Computed values

SnGeSi8 [Cm]
functional: r²SCAN
ΔE_f: 0.1 eV atom⁻¹

Al5P2AsSb2 [Imm2]
functional: PET-OMAD-S (machine-learned potential)
ΔE_f: -0.3 eV atom⁻¹

Zn₈Mg₂Se₂Te₅S₃ [Pm]
functional: LDA
remark: doubtful: it includes the strain energy of another functional's geometry
ΔE_f: -0.7 eV atom⁻¹

Rh₈MoTa [Cmmm]
functional: r2SCAN+rVV10
ΔE_f: -0.2 eV atom⁻¹

Al12Co2Ni [C2/m]
functional: r²SCAN
ΔE_f: -0.2 eV atom⁻¹

AlZnAsS [R3m]
functional: PET-OMAD-S+D3(BJ) (machine-learned potential)
ΔE_f: -0.6 eV atom⁻¹

CaNiSi2 [Cmcm]
functional: mBEEF
remark: doubtful: it includes the strain energy of another functional's geometry
ΔE_f: -0.5 eV atom⁻¹

SnHf₂Se₅Te [Cm], two-dimensional (2D) nanosheet, 1 monolayer
functional: LDA
remark: doubtful: it includes the strain energy of another functional's geometry
ΔE_f: -0.8 eV atom⁻¹

AlIn₄P₂Sb₃ [Cm]
functional: r2SCAN+rVV10+SOC
remark: doubtful: it includes the strain energy of another functional's geometry
ΔE_f: -0.3 eV atom⁻¹

SnCu₂Pd₂ [C2/m]
functional: r2SCAN+SOC
remark: doubtful: it includes the strain energy of another functional's geometry
ΔE_f: -0.2 eV atom⁻¹

Zn₈AuMg₃ [R3m]
functional: r²SCAN
ΔE_f: -0.2 eV atom⁻¹

Sb₂STe₂ [R3̄m], two-dimensional (2D) nanosheet, 1 monolayer
functional: r2SCAN+rVV10
ΔE_f: -0.2 eV atom⁻¹

Ti₄C₃Bi [R3̄m]
functional: HSE
remark: doubtful: it includes the strain energy of another functional's geometry
ΔE_f: -0.8 eV atom⁻¹

Al2CO [I-42d]
functional: HSE
ΔE_f: -1.4 eV atom⁻¹

TiNi8 [I4/mmm]
functional: GGA-PBEsol
ΔE_f: -0.2 eV atom⁻¹

Pb₂GeTe₂Se [C2/c]
functional: r²SCAN
ΔE_f: -0.4 eV atom⁻¹